DFT results

dissociation step *CHNH2 → *NH2 + *CH on the (110) facet of RuAl terminated by both Al and Ru; rev-vdW-DF2; C-N distance in the transition state (breaking bond): 2.04 Å; magnitude of the transition state's imaginary frequency (rigid slab): 372 cm-1; net Bader charge on the adsorbate in the transition state: -0.92 e; zero-point correction to the forward barrier: -0.09 eV